Compound & Space group & System & Method & Result & experimental value \\
\hline
hexagonal lead(II) sulfide & P6$_3$/mmc & (11$\bar{2}$0) slab, 6.1 Å thick layer & PBEsol & work function Φ 4.40 eV & PbS (Fm-3m): work function 4.8 eV \\
B3 beryllium telluride & - & sulfur dopant on a tellurium site ($\mathrm{S_{Te}}$), 1-in-27 replacement & MACE-MPA-0 (machine-learned potential) & ΔE$_{sub}$ -0.59 eV & - \\
Mo2Ru4CuAl & R-3m & - & PBEsol & mean density of states in a window of roughly ±0.4 eV centred on E$_F$ 0.432 states/eV per atom & - \\
hexagonal Co$_2$Sn$_3$ & P6$_3$/mmc & - & r2SCAN+rVV10 & mean atomic volume 18.1 Å3/atom & - \\